Calculated properties

crystal; space group; method; result
tetragonal Nb8Re; I4/mmm, no. 139; Eliashberg theory (on r2SCAN's linear response, with PBEsol's spin-orbit correction); "clean-limit coherence length (r2SCAN, with any SOC correction) 27 nm; λ × mean-squared phonon energy from r2SCAN (SOC correction included, if any) 325 meV²; ω_log (r2SCAN, with any SOC correction) 13.6 meV"
monoclinic Ta5W; C2/m, no. 12; Eliashberg theory (on r2SCAN's linear response, with PBEsol's spin-orbit correction); "clean-limit coherence length (r2SCAN, with any SOC correction) 106 nm; λ_ep⟨(ħω)²⟩ 161 meV²; ω_log (r2SCAN, with any SOC correction) 13.3 meV"
rhombohedral ordered Hf0.5Ti0.5N; R-3m, no. 166; Eliashberg theory (on r2SCAN's linear response, with PBEsol's spin-orbit correction); "clean-limit coherence length (r2SCAN, with any SOC correction) 50 nm; λ × mean-squared phonon energy from r2SCAN (SOC correction included, if any) 1081 meV²; ω_log (r2SCAN, with any SOC correction) 26.6 meV"
hexagonal Y2Re3Ru; P6_3/mmc, no. 194; Eliashberg theory (on r2SCAN's linear response, with PBEsol's spin-orbit correction); "clean-limit coherence length (r2SCAN, with any SOC correction) 57 nm; λ_ep⟨(ħω)²⟩ 179.9 meV²; ω_log (r2SCAN, with any SOC correction) 13.8 meV"
tetragonal HfTa2N; P4/nmm, no. 129; Eliashberg theory (on r2SCAN's linear response, with PBEsol's spin-orbit correction); "clean-limit coherence length (r2SCAN, with any SOC correction) 167 nm; λ × mean-squared phonon energy from r2SCAN (SOC correction included, if any) 272 meV²; ω_log (r2SCAN, with any SOC correction) 14.2 meV"
rhombohedral SbSiTe3; R3m, no. 160; Eliashberg theory (on r2SCAN's linear response, with PBEsol's spin-orbit correction); "clean-limit coherence length (r2SCAN, with any SOC correction) 80 nm; λ × mean-squared phonon energy from r2SCAN (SOC correction included, if any) 100 meV²; ω_log (r2SCAN, with any SOC correction) 7.4 meV"
cubic Nb3W; Fm-3m, no. 225; Eliashberg theory (on r2SCAN's linear response, with PBEsol's spin-orbit correction); "clean-limit coherence length (r2SCAN, with any SOC correction) 90 nm; λ × mean-squared phonon energy from r2SCAN (SOC correction included, if any) 260 meV²; ω_log (r2SCAN, with any SOC correction) 14.6 meV"
Rh3Te4; C2/m; Eliashberg theory (on r2SCAN's linear response, with PBEsol's spin-orbit correction); "clean-limit coherence length (r2SCAN, with any SOC correction) 338 nm; λ × mean-squared phonon energy from r2SCAN (SOC correction included, if any) 108 meV²; ω_log (r2SCAN, with any SOC correction) 12.3 meV"